Computed values

SOGGA run on GaCo2Ru [Fm-3m] finished: elastic constant C12 = 207.9 GPa, elastic constant C44 = 134.9 GPa, largest spin moment on one atom = 1.463 μB, Poisson's ratio (Hill average) = 0.353
r²SCAN run on RhMn2B2 [Cmmm] (remark: without LO-TO splitting) finished: highest zone-center phonon = 788 cm-1
r²SCAN run on PtPd3Ge [Pm] finished: volume = 15.9 Å³/atom
PET-OMAD-S (machine-learned potential) run on rock-salt TaC [Fm-3m], +4.5% uniaxial strain along [110] finished: energy relative to the unstrained cell = 22.43 meV/atom, uniaxial stress, positive in tension = 15.29 GPa